Computed values

* the reaction Me-amd* → CH3CNCH3* + CH3N* on Sc/Si-terminated ScSi(010) (axes c < a < b), Me-amd: N,N'-dimethylacetamidinate: harmonic transition-state theory on RPBE//rev-vdW-DF2 (remark: the surface itself rearranges; the barrier may be too low, as DFT didn't follow the whole path) log10 of the forward rate constant in s⁻¹ (200 °C) -8.0, log10 of the forward rate constant in s⁻¹ (300 °C) -4.5, log10 of the forward rate constant in s⁻¹ (400 °C) -2.0, log10 of the backward rate constant in s⁻¹ (300 °C, per site at unit coverages) 2.7
* low-density amorphous InGaZnO4 (4.75 g/cm³), In atom (bonded to 4 O; 3.74 Å from the defect) at two interstitial H from a split H2 (charge 0; as one H on metal and a hydroxyl; the metals nearest to either H are Zn at 1.9 Å, In at 1.9 Å, Ga at 2.4 Å, In at 2.5 Å and Zn at 3.2 Å): DFT-r2SCAN (remark: such values missed their lab check, which had only other elements; a learned potential made the glass) quadrupole coupling C_Q of ¹¹⁵In 344 MHz, field-gradient asymmetry η 0.62
* Ir(111) with one fcc-bound O atom per four top-layer Ir atoms (2×2 periodicity), Cl atom (in Cl3MoO; bonded to Mo; one of 2 alike) of reacted MoOCl4 (split into Cl3MoO (on Ir and O) and Cl (on Ir)), coverage 0.98 per nm²: r2SCAN ΔSCF on r2SCAN+rVV10 geometries (remark: not checked against measurements; other products may be lower) core-level Cl 2p3/2 binding-energy shift (relative to Cl bonded to Mo in gaseous MoOCl4, after adding the adsorbate-free surface's work function) -2.28 eV, initial-state part of the Cl 2p3/2 shift (relative to Cl bonded to Mo in gaseous MoOCl4, after adding the adsorbate-free surface's work function) -0.09 eV, final-state (screening) part of the Cl 2p3/2 shift (relative to Cl bonded to Mo in gaseous MoOCl4, after adding the adsorbate-free surface's work function) -2.19 eV
* Mo (Im-3m), randomly placed V atoms on Mo sites, 6.0 per 100 lattice sites: r2SCAN on PBEsol geometries rough share of the projected density of states at the Fermi level (on Mo) 93 %, rough share of the projected density of states at the Fermi level (on V) 7 %
* non-crystalline Ga2O3, Ga atom (bonded to 4 O; 3.86 Å from the defect) at interstitial H (charge -1; as H on metal; nearest metals Ga at 1.5 Å, Ga at 2.6 Å, Ga at 3.4 Å, Ga at 3.4 Å and Ga at 3.5 Å): LAK on r2SCAN geometries (remark: such values missed their lab check; a learned potential made the glass; usually not the lowest form at this charge) quadrupole coupling C_Q of ⁷¹Ga 25.9 MHz
* coherent epitaxial film of Al0.25Ga0.75N on the (0001) surface of GaN, Ga atom (bonded to 3 N at 1.93 to 1.94 Å; 2.0 Å from the defect's centre; 1.0 Å into the GaN from the interface at the Ga face (0001) of GaN) at an N vacancy (charge +1; 1.6 Å into the GaN from the interface at the Ga face (0001) of GaN) in a stack: PBEsol ΔSCF on HSE06 geometries (remark: atoms' shifts narrowly missed their lab check; one small model of the interface; the alloy is an ordered stand-in) core-level Ga 2p binding-energy shift (relative to the same atom without the defect) 0.50 eV, initial-state part of the Ga 2p shift (relative to the same atom without the defect) 0.91 eV, final-state (screening) part of the Ga 2p shift (relative to the same atom without the defect) -0.41 eV
* gas-phase reaction MoCp2 + B(OH)(OSiH3)2 → MoH(OB(OSiH3)2)Cp2, second reactant: a molecular model of boron's hydroxyl; surface modeled: silica: PBE0-D3(BJ)//ωB97X-D3(BJ) (remark: not checked against measurements) activation enthalpy at 298 K (from separated reactants, singlet path) 37.2 kJ/mol
* dissociation of adsorbed SiClI into adsorbed SiI and Cl on Si/Ti-terminated C54 TiSi2(131) (a < b < c setting): r2SCAN+rVV10//rev-vdW-DF2 (remark: the same calculation in rev-vdW-DF2 missed its lab check; no saddle was found on the path) energy of the proposed path's top above the adsorbed reactant 0.00 eV
* Mn_Si at the Σ9 (221)[1-10] STGB in fluorite-type CoSi2, 0.79 solute atoms per nm²: DFT-PBEsol (remark: the functionals differ on the solute's moment) magnetic moment of the Mn solute 0.96 μB
* fluorinated bixbyite Y2O3(111) slab with 3.1 bridge-site F atoms per nm² of surface, F atom (in C5HF6O2; bonded to C; 3.2 Å above the adsorbate-free surface's top heavy atom; one of 3 alike) of reacted hexafluoroacetylacetone (enol) (split into C5HF6O2 (on Y) and H (on O)), coverage 0.52 per nm²: PBEsol ΔSCF on r2SCAN+rVV10 geometries (remark: not checked against measurements; other products may be lower) core-level F 1s binding-energy shift (relative to F bonded to C in gaseous Hhfac, a mean over 3 such atoms) -1.24 eV
* amorphous In-Ga-O with In:Ga = 3:1, 12 O atoms (those within 4 Å of the defect) at an O vacancy (charge 0; the missing O was bonded to 3 In and 1 Ga; nearest metals In at 1.5 Å, In at 2.4 Å, Ga at 2.5 Å, In at 2.6 Å and In at 2.8 Å): DFT-r2SCAN (remark: not checked against measurements; a learned potential made the glass; it may ionize in a larger cell; includes a lasting rearrangement of the glass) mean initial-state O 1s binding-energy shift (relative to the same atoms without the defect) 0.02 eV
* amorphous SiO_x network with stoichiometry x = 1.75 (represented by Si40O70), reaction Si-Si + NH3 → Si-NH2 + H-Si of one molecule with one Si-Si bond, at one 2.35 Å bond picked as typical, with the attacked Si bonded to 3 O and 1 Si, and the leaving Si to 3 O and 1 Si at angles of 102°, 103° and 132° to the bond: transition-state theory on r2SCAN+rVV10 (remark: not checked against measurements; the glass is a bond-switching model; other bonds change too; no tunnelling or back reaction) log10 of the prefactor in s⁻¹ (including the zero-point term, 25 °C) 14.0, log10 of the rate constant in s⁻¹ (once the molecule is beside the bond, 400 °C) -9.3, log10 of the rate per bond in s⁻¹ (in equilibrium with the gas at 1 bar, 400 °C) -12.5, log10 of the prefactor in s⁻¹ (including the zero-point term, 400 °C) 12.7, log10 of the rate constant in s⁻¹ (once the molecule is beside the bond, 900 °C) -0.3, log10 of the rate per bond in s⁻¹ (in equilibrium with the gas at 1 bar, 900 °C) -4.9